First-principles data

Ru segregated at the Σ5 (310)[001] symmetric tilt grain boundary in fcc Cu, one solute atom per 0.81 nm²; RPBE (remark: the same calculation in r2SCAN missed its lab check); solute segregation energy to the lowest-energy site from a substitutional site in bulk Cu (negative if bound) -0.08 eV